| formula | symmetry | case | method | remark | result |
|---|---|---|---|---|---|
| In2 Pd5 Sc1 | No. 139 | neutral point defect In$_{Sc}$, 32-atom cell, μ$_{i}$ = μ$_{i}$(pure element) | rMS-RPBEl | doubtful: it includes the strain energy of another functional's geometry | defect formation enthalpy ΔH$_{f}$ 1.58 eV |
| Ag2 Ca3 F8 | No. 10 | - | vdW-DF3-opt1 | doubtful: it includes the strain energy of another functional's geometry | ΔE$_{f}$ -3.04 eV/atom |
| K2SiP2 | Ibam | Na substituting for K, 1 in 12 | M08-HX | - | calculated largest E$_{g}$ near the Fermi energy 3.698 eV; calculated energy gap between occupied and unoccupied states 3.698 eV |
| Ti3AuC | Cmcm | neutral Ti-on-Au antisite, 30-atom cell | HSE06 | - | D(E) averaged from about 0.4 eV below to about 0.4 eV above E$_{F}$ 0.541 states/eV per atom |
| CdZnO2 | Pna21 | (100) surface, 5.9 Å film | r²SCAN | - | electron affinity 4.60 eV |
| Fe4 Ta1 Zn1 | No. 216 | - | PBEsol+DMFT | - | largest long-lived d-shell local moment in the paramagnetic state 0.990 μB; largest unscreened (instantaneous) d-shell local moment 1.996 μB |
| Ag2 Ca1 Ge1 Si1(100) slab | No. 107 | d$_{slab}$ = 4.3 Å | LDA | doubtful: it includes the strain energy of another functional's geometry | surface energy per unit area 1.14 J/m^2 |
| Hf2Ni2Sn | P42/mnm | (100) surface, 10.5 Å film | HSE06 | - | D(E) averaged from about 0.4 eV below to about 0.4 eV above E$_{F}$ 0.481 states/eV per atom |